| Formula | Space group | Method | Electronic DOS in a window of about ±0.4 eV centered on the Fermi energy [states/eV per atom] |
|---|---|---|---|
| CdSr2Si | Amm2, No. 38 | WC | 0.694 |